tetragonal Li$_3$MgW$_2$Pd$_{18}$ (space group I4mm) | N12 (remark: doubtful: it includes the strain energy of another functional's geometry) | energy of formation -0.2 eV per atom
monoclinic As$_2$Te$_3$ (space group C2/m) | r2SCAN+D3(BJ) (remark: doubtful: a label or description may not fit the structure that was computed) | energy of formation 0.0 eV per atom [experiment: As2Te3 (monoclinic, C2/m): formation enthalpy -37.7 kJ/mol (298.15 K)]
HfNi4Li (space group F-43m) | TM | energy of formation -0.3 eV per atom
Sr4In5La (space group P4/mmm) | PBEsol | energy of formation -0.5 eV per atom
trigonal Mg$_4$Ta$_2$O$_9$ (space group P3c1) | PBEsol | energy of formation -2.9 eV per atom
BaSrIn2 (space group R3m) | LDA | energy of formation -0.4 eV per atom
Rh4Pd5 (space group I4/mmm) | PET-OMat-S (machine-learned potential) | energy of formation 0.1 eV per atom
monoclinic VSnSe$_4$ (space group C2/m) | N12 (remark: doubtful: it includes the strain energy of another functional's geometry) | energy of formation -0.4 eV per atom
monoclinic HfSnPt$_2$S$_8$ (space group C2/m) | r2SCAN | energy of formation -0.8 eV per atom
FeCo4AgGa2 (space group P4/mmm) | r2SCAN (remark: doubtful: it includes the strain energy of another functional's geometry) | energy of formation 0.0 eV per atom
cubic NiW (space group Pm-3m) | r2SCAN | energy of formation 0.4 eV per atom
Ru3Pd3Al5Sn (space group Cmm2) | AM05 (remark: doubtful: it includes the strain energy of another functional's geometry) | energy of formation -0.7 eV per atom